According to r²SCAN+rVV10, DyCl3(001) with a cubic ZrO2(110) overlayer has a work of separation W_sep of 0.392 J/m2, a minimum atom–atom distance between film and substrate of 2.76 Å and a potential step due to the interface dipole of 0.280 eV. According to r²SCAN+rVV10, Ti3Al(0001) with a TiSi2(001) [Fddd] overlayer, lattice match 3 has a work of separation W_sep of 4.48 J/m2, a minimum atom–atom distance between film and substrate of 2.58 Å and a contact potential of -0.606 eV. At the r²SCAN+rVV10 level, SrHg(110) with a LaMg(110) overlayer shows a work of separation W_sep of 1.69 J/m2, a minimum atom–atom distance between film and substrate of 3.26 Å and a contact potential of 0.386 eV. According to r²SCAN+rVV10, CaF2(111) with a Ta(100) overlayer, lattice match 2 (remark: this method failed a lab check: work of separation) has a work of separation W_sep of 0.881 J/m2. At the r²SCAN+rVV10 level, KMnF3(110) with a NaBr(110) overlayer, lattice match 2 shows a work of separation W_sep of 0.744 J/m2, a minimum atom–atom distance between film and substrate of 2.07 Å and a potential step due to the interface dipole of -1.28 eV. At the r²SCAN+rVV10 level, hexagonal BN(0001) with a CdCl2(0001) overlayer shows a work of separation W_sep of 0.257 J/m2, a minimum atom–atom distance between film and substrate of 3.38 Å and a potential step due to the interface dipole of 0.129 eV. According to r²SCAN+rVV10, CaSe(100) with a BeO(10-10) overlayer has a work of separation W_sep of 1.14 J/m2, a minimum atom–atom distance between film and substrate of 2.36 Å and a potential step due to the interface dipole of 0.452 eV. At the r²SCAN+rVV10 level, I4/m Hf5Te4(110) on Pnma Ca2Ge(001) (remark: this method failed a lab check: work of separation) shows a work of separation W_sep of 0.965 J/m2. At the r²SCAN+rVV10 level, NiSi(001) with a SmRh(110) overlayer shows a work of separation W_sep of 4.10 J/m2, a minimum atom–atom distance between film and substrate of 2.38 Å and a contact potential of -1.02 eV. According to r²SCAN+rVV10, CsICl2(0001) with a Nb3Ge(111) overlayer, lattice match 2 (remark: this method failed a lab check: work of separation) has a work of separation W_sep of 2.46 J/m2. According to r²SCAN+rVV10, Ca2Pt3O8(0001) with a ZnO(10-10) overlayer has a work of separation W_sep of 1.45 J/m2, a minimum atom–atom distance between film and substrate of 2.21 Å and a potential step due to the interface dipole of 2.90 eV. At the r²SCAN+rVV10 level, TaON(100) with a TlAlF4(001) overlayer shows a work of separation W_sep of 0.372 J/m2, a minimum atom–atom distance between film and substrate of 2.80 Å and a potential step due to the interface dipole of -0.820 eV. At the r²SCAN+rVV10 level, Ge(110) with a Li2S(110) overlayer, lattice match 2 shows a work of separation W_sep of 1.07 J/m2, a minimum atom–atom distance between film and substrate of 2.49 Å and a potential step due to the interface dipole of -1.78 eV. At the r²SCAN+rVV10 level, HgIn(11-20) with a MoP(10-10) overlayer shows a work of separation W_sep of 1.36 J/m2, a minimum atom–atom distance between film and substrate of 2.62 Å and a contact potential of 1.40 eV. At the r²SCAN+rVV10 level, NdGa2(0001) with a Ni3Sn4(001) overlayer, lattice match 2 shows a work of separation W_sep of 2.46 J/m2, a minimum atom–atom distance between film and substrate of 2.63 Å and a contact potential of 0.773 eV. According to r²SCAN+rVV10, SnO2(110) with a cubic ZnS(110) overlayer, lattice match 2 has a work of separation W_sep of 0.760 J/m2, a minimum atom–atom distance between film and substrate of 1.67 Å and a potential step due to the interface dipole of -0.995 eV. According to r²SCAN+rVV10, CuCl(110) with a Pd(110) overlayer (remark: this method failed a lab check: work of separation) has a work of separation W_sep of 1.64 J/m2. At the r²SCAN+rVV10 level, a film of Nb(110) on HfC(001) shows a work of separation W_sep of 3.28 J/m2, a metal–substrate work of adhesion Wa (not exceeding 2σ_metal) of 3.28 J/m2, a contact angle of 71.1 degrees and an interfacial separation of 1.96 Å. At the r²SCAN+rVV10 level, Fm-3m RbH(100) on Fm-3m MgO(100) shows a work of separation W_sep of 0.350 J/m2, a minimum atom–atom distance between film and substrate of 2.48 Å and a potential step due to the interface dipole of -1.62 eV. According to r²SCAN+rVV10, Pmmn TaNi3(001) on P4/nmm BiOF(001) (remark: this method failed a lab check: work of separation) has a work of separation W_sep of 0.866 J/m2. At the r²SCAN+rVV10 level, Y2BiO2(001) with a SrPd5(0001) overlayer shows a work of separation W_sep of 3.34 J/m2, a minimum atom–atom distance between film and substrate of 2.67 Å and a contact potential of 1.03 eV. According to r²SCAN+rVV10, NbTe4(100) with a MgAg(110) overlayer has a work of separation W_sep of 0.979 J/m2, a minimum atom–atom distance between film and substrate of 2.69 Å and a contact potential of -0.727 eV. According to r²SCAN+rVV10, Rh2P(100) with an In(101) overlayer, lattice match 3 has a work of separation W_sep of 3.48 J/m2, a minimum atom–atom distance between film and substrate of 2.65 Å and a contact potential of -0.659 eV. According to r²SCAN+rVV10, a film of Sn(100) on YPO4(100) (remark: this method failed a lab check: a work of adhesion's change between two substrates) has a work of separation W_sep of 0.500 J/m2, a metal–substrate work of adhesion Wa (not exceeding 2σ_metal) of 0.502 J/m2 and a contact angle of 98.9 degrees.